Computed values

CCCHO* on Ru(10-15) | rev-vdW-DF2 | shortest C-Ru distance (adsorbate C, surface Ru): 2.00 angstrom | shortest O-Ru distance (adsorbate O, surface Ru): 2.13 angstrom | longest C-C bond length in the adsorbate: 1.44 angstrom | length of the C–H bond in the adsorbed state: 1.10 angstrom | length of the C–O bond in the adsorbed state: 1.31 angstrom